1. tetragonal BeSnP₂ (space group I4̄2d): DFT (r2SCAN) mean polar LO phonon energy 42 meV
2. tetragonal Mg₄CdS₅ (space group I4̄m2), holes: r2SCAN with spin–orbit coupling Seebeck coefficient at 600 K and a carrier concentration of 1e+18 cm⁻³ 738 uV/K, Seebeck coefficient at 600 K and a carrier concentration of 1e+19 cm⁻³ 540 uV/K, Seebeck coefficient at 600 K and a carrier concentration of 1e+20 cm⁻³ 342 uV/K, Seebeck coefficient at 600 K and a carrier concentration of 1e+21 cm⁻³ 146 uV/K
3. orthorhombic Ca₃Mg₄Ga₄ (space group Immm): DFT (r2SCAN) total e–ph coupling constant 0.43, partial λ of the lowest three phonon branches relative to λ_tot 27 %, superconducting T_c 0.42 K, anisotropic T_c 0.49 K, McMillan T_c 0.50 K, superconducting transition temperature from the Allen–Dynes formula 0.50 K
4. monoclinic CaSc₂Se₄ (space group P2/m), 600 K: r2SCAN+rVV10 single-grain lattice thermal conductivity κ_l (a axis, 100 nm grain) 2.6 W m-1 K-1, b-axis κ_ph within one 100 nm crystallite 3.2 W m-1 K-1, κ_L along c in a single 100 nm grain 1.6 W m-1 K-1